{"formula": "Cu₃AgPb₂Te₆", "sg": "P1, triclinic", "xc": "GGA-PBEsol", "crystallographic density Dx [g cm⁻³]": 6.824, "mean nearest-neighbour distance [Å]": 2.616, "lattice parameter a [Å]": 7.562, "cell parameter along the b axis [Å]": 7.566, "lattice constant c [Å]": 7.648, "average distance from Cu to its 4 nearest neighbors [Å]": 2.538}
{"formula": "Mn₄Al₃", "case": "(001) thin film, thickness ≈ 10 Å, indexed as {100} in the underlying cubic cell, In substituted for the outermost Al", "xc": "GGA-PBEsol", "net magnetic moment μ [μB per atom]": 0.16}